DFT results

SnZrO3 (R-3), two-dimensional structure, 1-layer-thick film / rVV10 / conduction band minimum below the vacuum level: 2.44 eV
Ba3MgAg2 (P4/mmm), Pt substituting for Ag, 1 in 8 / DFT (PBEsol) / near-Fermi-level density of states (DOS, window half-width ≈ 0.4 eV): 0.856 states/eV per atom
CdGa2SnO6 (C2/c) / r2SCAN meta-GGA / cell length a: 10.79 Å / lattice constant b: 9.237 Å / unit-cell parameter c: 5.974 Å
La2Ni3Si2(001) surface (C2/m), d_slab = 11.9 Å / DFT (PBEsol) / E_vac − EF: 3.79 eV
Co3NiPt4 (P1) / HISS / calculated bandgap energy: 0.00 eV
VPt3 (P63/mmc), (0001) surface, 6.7 Å film / HSE06 hybrid DFT (remark: doubtful: it includes the strain energy of another functional's geometry) / surface formation energy: 1.55 J/m2
Si5Ge3Sn2 (Cm) / r2SCAN meta-GGA / cell length a: 13.42 Å / lattice constant b: 4.039 Å / unit-cell parameter c: 9.902 Å
Al4N2PAs (P3m1), neutral N vacancy (site 2 of 2), 32-atom cell / EV93 / near-Fermi-level density of states (DOS, window half-width ≈ 0.4 eV): 0.126 states/eV per atom
Sc3P2 (Pnma), As_{P} (7-fold site), substituted fraction x = 1/16 / HSE06 hybrid DFT / near-Fermi-level density of states (DOS, window half-width ≈ 0.4 eV): 0.471 states/eV per atom
Zr2Pd3NiAl2(11-20) surface (P3m1), d_slab = 10.5 Å / SOGGA / E_vac − EF: 4.31 eV
V3Mo(010) surface (Cmcm), d_slab = 4.2 Å / r2SCAN meta-GGA / average nearest-neighbor distance: 2.357 Å / height difference between the highest and lowest nuclei in the film: 2.053 Å / shortest interatomic distance: 2.321 Å
V5Ga2Si (Fmmm), neutral Va_{Ga}, 32-atom cell, chemical potentials of the pure elements / HSE06 hybrid DFT (remark: doubtful: it includes the strain energy of another functional's geometry) / energy of formation: 2.02 eV
Nb2PtAl3(10-10) surface (P63/mmc), d_slab = 13.5 Å / HSE06 hybrid DFT / near-Fermi-level density of states (DOS, window half-width ≈ 0.2 eV): 0.344 states/eV per atom
MgZr4Rh5(101) surface (P4/mmm), d_slab = 12.7 Å / HSE06 hybrid DFT (remark: doubtful: it includes the strain energy of another functional's geometry) / surface formation energy: 2.04 J/m2
MnAu4Ag (P4/mmm) / HSE06 hybrid DFT (remark: not the ground state) / calculated bandgap energy: 0.00 eV
Ta2CoAl3 (R-3m) / BEEF-vdW / near-Fermi-level density of states (DOS, window half-width ≈ 0.4 eV): 0.797 states/eV per atom
KB2TaO6 (Pmn21) / HSE06 hybrid DFT / calculated width of the largest electronic gap close to EF: 5.290 eV / calculated HOMO-LUMO gap: 5.290 eV
CaIn3Bi2(100) surface (C2/c), d_slab = 10.6 Å / HISS (remark: doubtful: it includes the strain energy of another functional's geometry) / surface formation energy: 0.49 J/m2
AlB2-type TaB2 (P6/mmm), Nb_{Ta}, substituted fraction x = 1/8 / optB86b-vdW / near-Fermi-level density of states (DOS, window half-width ≈ 0.4 eV): 0.319 states/eV per atom
Ta2MoCrN4(11-20) surface (P-6m2), d_slab = 7.1 Å / HSE06 hybrid DFT (remark: doubtful: it includes the strain energy of another functional's geometry) / surface formation energy: 2.45 J/m2
Sc2HfGa (P4/mmm) / PET-MAD-S 1.6 (machine-learned potential) / lowest zone-centre optic mode frequency (negative when imaginary): 113.0 cm-1
V6Mo(11-20) surface (R-3), d_slab = 11.1 Å / DFT (PBEsol) / near-Fermi-level density of states (DOS, window half-width ≈ 0.2 eV): 1.465 states/eV per atom
chalcopyrite-type ZnGeP2, Ag_{Zn}, substituted fraction x = 1/10 / r2SCAN meta-GGA / energy of substitution: 1.79 eV
MgPd2Ga (P4/mmm) / r²SCAN+rVV10 / near-Fermi-level density of states (DOS, window half-width ≈ 0.4 eV): 0.385 states/eV per atom
Ag2HgSiS2Se2 (C2), O_{S}, substituted fraction x = 1/8 / HISS / calculated width of the largest electronic gap close to EF: 1.662 eV / calculated HOMO-LUMO gap: 1.662 eV
K3F2Br (Immm), Se_{Br}, substituted fraction x = 1/5 / DFT (PBEsol) / total magnetic moment per cell: 1 μB / highest spin magnetic moment among all atomic sites: 0.818 μB
MgTi4N5(001) surface (Immm), d_slab = 7.5 Å / HSE06 hybrid DFT (remark: doubtful: it includes the strain energy of another functional's geometry) / surface formation energy: 3.25 J/m2
Cu3Ga3Se2Te4 (C2), Ni substituting for Cu (site 3 of 3), 8.33% Ni / DFT (PBEsol) (remark: doubtful: the moment doesn't fit the electron count, so bands are partly filled on this k-mesh) / total magnetic moment per cell: 0.555 μB / highest spin magnetic moment among all atomic sites: 0.266 μB
CaVAs2O8 (C2/m), (100) surface, 8.0 Å film / HSE06 hybrid DFT / highest spin magnetic moment among all atomic sites: 0.317 μB
Cs2KHSe2O8 (C2/m) / MACE-MPA-0 (machine-learned potential) (remark: doubtful: the cell and its end members may not have kept one structure) / formation energy referenced to the C2/m phases of Cs3HSe2O8 and K3HSe2O8: 5.046 meV/atom
Ge5Si3 (Amm2), Pb substituting for Ge (site 3 of 4), 1 in 20 / r2SCAN meta-GGA / cell length a: 3.976 Å / lattice constant b: 7.943 Å / unit-cell parameter c: 11.22 Å / mean dopant–neighbour distance over the 4 closest atoms: 2.608 Å / change in average atomic volume: 2.073 %
CaAl2B2O7 (R32), Sn_{Al}, substituted fraction x = 1/8 / DFT (PBEsol) / total magnetic moment per cell: 1 μB / highest spin magnetic moment among all atomic sites: 0.209 μB